DFT results

compound  method  result
Fm-3m BaF2(110) on P3121 BaZnO2(10-10)  r2SCAN+rVV10 with HSE06 band edges  valence band offset ΔEv (positive if lower in BaZnO2) -3.03 eV; conduction band offset ΔEc (positive if lower in BaZnO2) 1.82 eV
C2/m Ga2O3(100) on F-43m SiGe(110)  r2SCAN+rVV10 with HSE06 band edges  valence band offset ΔEv (positive if lower in SiGe) -3.59 eV; conduction band offset ΔEc (positive if lower in SiGe) -0.428 eV
P21/c LaTaO4(001) with a Fm-3m CdF2(110) overlayer, fit 2  r2SCAN+rVV10 with HSE06 band edges  valence band offset ΔEv (positive if lower in LaTaO4) -2.06 eV; conduction band offset ΔEc (positive if lower in LaTaO4) -1.84 eV